Simulation summary

1. Pb at the coincidence interface of Cu(111) with β-Si3N4(0001), most stable site, one solute atom per 0.50 nm², matched at 9:1 surface cells, rotated by 0°, Si3N4 strained by -0.3% and -0.3%: r2SCAN (remark: an idealized interface, with no sites tried inside the Si3N4) shortest Pb-Cu distance from the solute 2.58 Å, shortest Pb-N distance from the solute 3.16 Å, shortest Pb-Si distance from the solute 3.36 Å, QTAIM charge of the Pb solute 0.28 e, Voronoi volume of the Pb solute 15.7 Å³